1. Sc6OsTe2 (P-62m, no. 189): r2SCAN wavelength (dip in reflectance) 520 nm, reflectance (dip in reflectance) 35 %